DFT results

Crystal, Symmetry, Case, lab value, Theory, Result
VPt3, Pm-3m, -, "VPt3 (phase not stated): ordered moment = 1 μB (for V, 1.7 K, atomically ordered)", SCAN+rVV10, electronic density of states near the Fermi level (within about 0.4 eV) 0.802 states/eV per atom; spin polarization near the Fermi level 51.64 %; highest spin magnetic moment among all atomic sites 1.655 μB
Ti2FeRh5B2, P4/mbm, "neutral boron-on-iron antisite defect (BFe), 40-atom simulation cell", -, r2SCAN+rVV10, electronic density of states near the Fermi level (within about 0.4 eV) 0.599 states/eV per atom; spin polarization near the Fermi level -33.14 %; total spin magnetic moment of the cell 9.713 μB; highest spin magnetic moment among all atomic sites 3.457 μB
LaIr2GeSi, I4mm, "neutral germanium monovacancy (VGe), 25-atom simulation cell", -, HLE17, electronic density of states near the Fermi level (within about 0.4 eV) 0.858 states/eV per atom
magnesium silicide (Mg2Si), P-62m, -, -, hybrid DFT (HSE06), electronic density of states near the Fermi level (within about 0.4 eV) 0.169 states/eV per atom